| compound | case | theory | remark | electron affinity (EA) based on the bulk conduction band edge, averaged over the top and bottom surfaces [eV] |
|---|---|---|---|---|
| m-ZrO$_2$ (011) slab in vacuum (P21/c, 8 cation layers) | adsorbate density 1 NH$_3$/38 Å² on each face | one-shot HSE06 on r2SCAN+rVV10 orbitals and geometries | not checked against measurements; sensitive to the arrangement of H; the k-mesh can miss a band edge | 1.53 |
| m-HfO$_2$ (011) slab in vacuum (P21/c, 8 cation layers) | clean surface, 1×2 supercell | r2SCAN+rVV10 | not checked against measurements; the k-mesh can miss a band edge | 1.81 |